## Te–Sn in 15 µm of silicon, doped to 1e16 cm⁻³
PBE plus HSE06's difference at one k-point, with HSE06 band edges results
first defect level relative to the VBM: 0.672 eV
depth of the last level below the conduction band edge: 0.193 eV

## orthorhombic perovskite cadmium metastannate, (0 0 1) surface
r²SCAN+rVV10 results
semilocal ionisation potential IP = E_vac − EV: 6.44 eV
χ (semilocal DFT): 4.79 eV

## Ni2RuZnGa2 (Pmma)
r2SCAN results
mean atomic volume: 12.4 Å^3/atom

## H–Si–O–Si(NH)–OCH3 dimers
VASP (PBE, half hole) results
N(1s) core-electron binding energy shift: -1.27 eV
right-atom Si 2p core level shift: 1.76 eV

## dilute solid solution of antimony in silver held at 520 °C and −1.5 GPa
PBEsol results
remark: positive pressure is hydrostatic tension
E_bind(sol–vac): 0.231 eV
activation barrier for impurity exchange with a neighbouring vacancy: 0.525 eV
solute relaxation volume Ω_rel: 6.74 Å³

## CdPd₂Ba₂ (Immm)
r2SCAN results
formation energy per atom: -0.54 eV atom⁻¹

## NaMoO2(PO4) (Fddd)
r2SCAN results
formation energy per atom: -2.26 eV atom⁻¹

## GaSe co-doped with 10^16.6 cm⁻³ Cd and 10^16 cm⁻³ O and grown at 900 °C with an anion share of 1
Our DFT code (r²SCAN) results
log₁₀ of the free-hole density nh in cm⁻³: 16.44
compensating charge density (log10 of the value in cm⁻³): 14
μ − μ_sat: -0.406 eV